Simulation summary

Sc$_2$TiO$_5$ [P1, #1]
functional: DFT (r2SCAN)
ε$_∞$: 4.34
lowest zone-centre optical mode frequency: 121 cm^-1
highest zone-centre phonon wavenumber with the longitudinal-optical (LO) correction: 864 cm^-1